Simulation summary

crystal & system & theory & remark & core-level In 3d binding-energy shift (relative to its element's mean in the defect-free film) [eV] \\
\hline
low-density amorphous structure of InGaZnO4 at 5.53 grams per cubic centimetre & In atom (with a share of the trapped electrons; neighbours O at 2.18, 2.19, 2.20 and 2.22 Å; nearest metal In at 2.85 Å; 2.13 Å from the defect) at an O vacancy holding one H (charge -1; as H on metal; the missing O was bonded to 2 In and 1 Ga; nearest metals In at 1.9 Å, Ga at 1.9 Å, In at 2.1 Å, Zn at 3.9 Å and Zn at 3.9 Å) & HSE06 ΔSCF on r²SCAN geometries & not checked against measurements; a learned potential made the glass; metals trap two of the electrons, and in HSE06 such forms are almost never as stable as charge +1; without the cell's charged background, about 0.2 eV higher per unit of positive charge & -0.48 \\